Simulation summary

DFT-PBE predicts that PtPdSi in P-62m, No. 189 has a mean density of states in a window of roughly ±0.2 eV centred on EF of 0.190 states/eV per atom, a shear modulus (VRH average) of 52.98 GPa, a VRH-averaged elastic modulus E of 145.8 GPa, a second-order elastic constant C11 of 265.5 GPa, a second-order elastic constant C12 of 193.3 GPa and a second-order elastic constant C13 of 164.1 GPa.

DFT-r2SCAN predicts that a two-dimensional structure of Ge (germanium) (remark: doubtful) has a mean density of states in a window of roughly ±0.2 eV centred on EF of 0.105 states/eV per atom.

LDA (VWN) predicts that NaLiNbO2 in P3m1 has a mean density of states in a window of roughly ±0.2 eV centred on EF of 0.341 states/eV per atom.

DFT-PBEsol gives NbMnN in I4_1md, No. 109 (+1% biaxial strain parallel to (001)) a mean density of states in a window of roughly ±0.2 eV centred on EF of 0.580 states/eV per atom, a largest single-site spin moment (m_max) of 1.993 μB, a total energy per atom referenced to zero strain of 2.960 meV/atom and an average in-plane normal stress (+ tensile, − compressive) of 4.159 GPa.

DFT-PBEsol gives MgHfY2 in Pmm2, No. 25 (under 8 GPa) a mean density of states in a window of roughly ±0.2 eV centred on EF of 1.196 states/eV per atom.

DFT-PBEsol predicts that HfVN2F2 in Pm, No. 6 ([100]–[010] shear strain: +1.5%) has a mean density of states in a window of roughly ±0.2 eV centred on EF of 0.414 states/eV per atom, a near-EF spin polarization of 99.89 %, a largest single-site spin moment (m_max) of 0.763 μB, a total energy per atom referenced to zero strain of -0.521 meV/atom and a shearing stress (τ) of -0.669 GPa.

LDA (VWN) gives Pd4Se in P-42_1c, No. 114 (-1% biaxial strain parallel to (001)) a mean density of states in a window of roughly ±0.2 eV centred on EF of 0.470 states/eV per atom.

DFT-PBE predicts that TiNbRu2 in P4/mmm, No. 123 has a mean density of states in a window of roughly ±0.2 eV centred on EF of 0.899 states/eV per atom and an avg. Fermi velocity vF of 3.522 10⁵ m/s.